Simulation summary

adsorbate-free Cu(111) surface, ordered monolayer of the thiol C11H25NS (R-SH → RS* + ½ H2, R = 11-aminoundecyl), grafting density 4.55 molecules/nm², 1 per simulation cell
functional: r2SCAN+rVV10 on rev-vdW-DF2 geometries
remark: not checked against measurements; without the metal adatoms that real thiolates bind
grafting energy per molecule from the vapour onto the ungrafted surface (favourable when negative): -2.30 eV